DFT results

crystal, case, functional, remark, result
the reaction IrCl(CO)3* → IrCl(CO)2* + CO* on Ir(111) precovered with 15.5 Zn per nm², 1.03 nm² cell, harmonic transition-state theory on r2SCAN+rVV10//rev-vdW-DF2, "the same calculation in rev-vdW-DF2 missed its lab check on clean surfaces' barriers; the barrier may be too high, as the path starts above the reactants' lowest state; the path may rise further; only an estimate, as no saddle converged; may be too fast, as any rise to the separated fragments isn't counted; further bonds break past the saddle", reactive sticking coefficient at 300 °C (log10) -3.2
MoO2Br2* → MoO2Br* + Br* on Mo(110) precovered with 10.7 CO/nm², 1.12 nm² surface supercell, harmonic transition-state theory on optB88-vdW//rev-vdW-DF2, "the same calculation in rev-vdW-DF2 missed its lab check on clean surfaces' barriers; the saddle has no imaginary mode on a rigid slab; any barrier to entering the layer is left out; may be too fast, as any rise to the separated fragments isn't counted", "log10 of the reactive sticking coefficient at 300 °C, neglecting site blocking by the layer -2.6"
reaction Rh(CH2CHCHCH2)(Cp)* → Rh(CH2CHCCH2)(Cp)* + H* on Rh(111) precovered with 12.7 H per nm², 1.57 nm² surface supercell, harmonic transition-state theory on rev-vdW-DF2, "this method missed its lab check on clean surfaces' barriers; the barrier may be too high, as the path starts above the reactants' lowest state; may be too fast, as any rise to the separated fragments isn't counted", "log10 of the reactive sticking coefficient at 300 °C, neglecting site blocking by the layer -1.5"
CH3CH2I* → C2H5* + I* on Ru(0001) precovered with 5.9 CH3/nm², 1.02 nm² surface supercell, harmonic transition-state theory on r2SCAN+rVV10//rev-vdW-DF2, the same calculation in rev-vdW-DF2 missed its lab check on clean surfaces' barriers; any barrier to entering the layer is left out, "log10 of the reactive sticking coefficient at 300 °C, neglecting site blocking by the layer 0.0"